compound & case & method & remark & energy relative to AbbA BcAbC stacking [meV per unit cell] & interlayer spacing between the facing atomic planes [Å] & electrostatic potential step (vacuum above minus below) [mV] \\
\hline
a parallel bilayer of Bi2Se3 on InSe with its upper layer shifted 5/6 of the cell's long diagonal from AbbA AbCaB stacking & sites lettered from the bottom, anions in capitals, strained to a common lattice, AbbA BcAbC is at 1/3 & r2SCAN+rVV10 & not checked against measurements & 61.21 & 3.457 & -20.6 \\